[HSE06 with spin-orbit coupling] Bi2Ge3Se6 [R3m, No. 160]: narrowing of HSE06's band gap by spin-orbit coupling = 0.00 eV
[HSE06 with spin-orbit coupling] BaSnSb2 [I4/mcm]: narrowing of HSE06's band gap by spin-orbit coupling = 0.00 eV
[HSE06 with spin-orbit coupling] B5C6N5 [P-6m2]: narrowing of HSE06's band gap by spin-orbit coupling = 0.00 eV
[HSE06 with spin-orbit coupling] Be8PoTe9Zn2 [P1, No. 1]: narrowing of HSE06's band gap by spin-orbit coupling = 0.39 eV
[HSE06 with spin-orbit coupling] AgBi2Ca [P4/nmm, No. 129]: narrowing of HSE06's band gap by spin-orbit coupling = 0.00 eV
[HSE06 with spin-orbit coupling] Al7InSb8 [Pmn21, No. 31]: narrowing of HSE06's band gap by spin-orbit coupling = 0.11 eV
[HSE06 with spin-orbit coupling] Bi3Cd2Sr2 [C2/m, No. 12]: narrowing of HSE06's band gap by spin-orbit coupling = 0.09 eV
[HSE06 with spin-orbit coupling] Ag3LiSe2 [Pn-3m, No. 224]: narrowing of HSE06's band gap by spin-orbit coupling = 0.13 eV